| compound | space group | theory | remark | alloy formation enthalpy from the Pmm2 parent compounds InAlB$_{2}$P$_{4}$ and InAlB$_{2}$Sb$_{4}$ [meV/atom] |
|---|---|---|---|---|
| orthorhombic InAlB$_{2}$Sb$_{2}$P$_{2}$ | Pmm2, no. 25 | r2SCAN+SOC | doubtful: the cell and its end members may not have kept one structure | 59.79 |